Calculated properties

H atom transfer from adsorbed W(OH)F4 to the Si-terminated (112) surface of tetragonal WSi2, leaving WOF4* by RPBE//rev-vdW-DF2 -> forward activation barrier from the adsorbed reactant 1.35 eV
the reaction Mo((CH3)3CN)(NH)* → Mo((CH3)3CNH)N* on Mo/N-terminated β-Mo2N(001) by optB88-vdW//rev-vdW-DF2 (remark: the same calculation in rev-vdW-DF2 missed its lab check; the program warned about an electronic state) -> forward activation barrier from the adsorbed reactant 2.76 eV
*RhH(PF3)2 → *Rh(PF3)2 + *H over Rh(111) by optB88-vdW//rev-vdW-DF2 (remark: the same calculation in rev-vdW-DF2 missed its lab check; a bond is so stretched that an adsorbate may be little more than its pieces; a ligand is bound by another atom than usual) -> forward activation barrier from the adsorbed reactant 0.15 eV
reaction Ru(acac)2(CO)* → Ru(acac)(CO)* + acac* on Ru(10-11), acac: acetylacetonate by RPBE//rev-vdW-DF2 (remark: the barrier may be too low, as DFT didn't follow the whole path) -> forward activation barrier from the adsorbed reactant 0.27 eV
CH3CH(CH2)CH3 ligand loss from Al(CH3CH(CH2)CH3)F* to give AlF* and CH3CH(CH2)CH3* on the Al-terminated (110) surface of Al3Ta by r²SCAN+rVV10//rev-vdW-DF2 (remark: the same calculation in rev-vdW-DF2 missed its lab check; the saddle has no imaginary mode on a rigid slab; the top lies below the separated reactants or products) -> forward activation barrier from the adsorbed reactant 0.97 eV
elementary step AlHCl* → AlH* + Cl* at the Al/Co-terminated (110) surface of CoAl by rev-vdW-DF2 (remark: this method missed its lab check) -> forward activation barrier from the adsorbed reactant 0.99 eV
the reaction H2O* → OH* + H* on Al-terminated Al3Ti(110) by rev-vdW-DF2 (remark: this method missed its lab check) -> forward activation barrier from the adsorbed reactant 0.56 eV, ETS − E(gas-phase reactant) 0.05 eV
the reaction Mo(CH2CHCHCH2)(CH2CHCHCH)* → Mo(CH2CHCHCH2)* + CH2CHCHCH* on Mo(110) by rev-vdW-DF2 (remark: this method missed its lab check) -> forward activation barrier from the adsorbed reactant 0.86 eV
surface reaction TiF4* → TiF3* + F* on the Al-terminated γ-TiAl(110) surface by rev-vdW-DF2 (remark: this method missed its lab check) -> forward activation barrier from the adsorbed reactant 1.06 eV, ETS − E(gas-phase reactant) -1.44 eV
the reaction SiBr2* → SiBr* + Br* on Si-terminated C54-TiSi2(111) precovered with 17.6 Si per nm², 1.36 nm² cell by rev-vdW-DF2 (remark: this method missed its lab check on clean surfaces' barriers; the surface itself rearranges; the layer rearranges into a lower form than its reference; the layer has a lower arrangement that the search missed; the barrier may be far too high, as the path may not begin at the reactant's lowest pose; the search may have missed a lower arrangement of the layer) -> forward activation barrier from the adsorbed reactant 0.52 eV, reverse activation energy relative to the separately adsorbed products 0.92 eV
O atom transfer from adsorbed RuO2 to the Al-terminated RuAl(100) surface, leaving RuO* by optB88-vdW//rev-vdW-DF2 (remark: the same calculation in rev-vdW-DF2 missed its lab check; an earlier saddle may be higher; only an estimate, as no saddle converged) -> forward activation barrier from the adsorbed reactant 0.47 eV, ETS − E(gas-phase reactant) -5.97 eV
reaction HI* → H* + I* on Sc/Si-terminated ScSi(010) (axes c < a < b) by optB88-vdW//rev-vdW-DF2 (remark: the same calculation in rev-vdW-DF2 missed its lab check; the saddle is mainly another motion than the bond's breaking) -> forward activation barrier from the adsorbed reactant 0.10 eV, ETS − E(gas-phase reactant) -0.63 eV
dissociation of TiI4* into TiI3* and I* on the Si-terminated TiSi(210) surface (lattice parameters b < c < a) by r²SCAN+rVV10//rev-vdW-DF2 (remark: the same calculation in rev-vdW-DF2 missed its lab check) -> forward activation barrier from the adsorbed reactant 0.02 eV, ETS − E(gas-phase reactant) -3.05 eV
reaction Ta((CH3)3CN)(N(CH3)2)2* → Ta((CH3)3CN)(N(CH3)2)* + N(CH3)2* on Si-terminated TaSi2(10-12) by rev-vdW-DF2 (remark: this method missed its lab check; the barrier may be too low, as DFT didn't follow the whole path) -> forward activation barrier from the adsorbed reactant 0.05 eV
CH3C(C)C(CH)CH3* → CH3C(C)C(C)CH3* + H* on Ru/Si-terminated RuSi(110) with the CsCl structure by RPBE//rev-vdW-DF2 -> forward activation barrier from the adsorbed reactant 0.41 eV
elementary step *AlI → *Al + *I on Cu(111) by rev-vdW-DF2 (remark: this method missed its lab check; an earlier saddle may be higher) -> forward activation barrier from the adsorbed reactant 0.27 eV, ETS − E(gas-phase reactant) -1.95 eV